## an O vacancy near the interface of orthorhombic HfO2(100) on amorphous SiO2, 0.3 Å into the orthorhombic HfO2 from interface 2, at a site bonded to 2 Hf + 1 Si
HSE06 results
remark: one site in one model; this method missed its lab check
(0/-1) charge transition level above the VBM of orthorhombic HfO2: 5.20 eV
EC − ε(0/-1) for orthorhombic HfO2: 0.83 eV
Fermi level above the amorphous SiO2 VBM at which charge states 0 and -1 have equal formation energy: 5.62 eV
E_CBM(a-SiO2) − ε(0/-1): 1.85 eV
(-1/-2) charge transition level above the VBM of orthorhombic HfO2: 5.53 eV
EC − ε(-1/-2) for orthorhombic HfO2: 0.50 eV